Computed values

With r²SCAN, we obtain for Cd4OF6 (P42/nmc, No. 137) a density of 6.31 g/cm³, an energy above competing phases of -4 meV/atom and a cohesive energy of 3.40 eV/atom.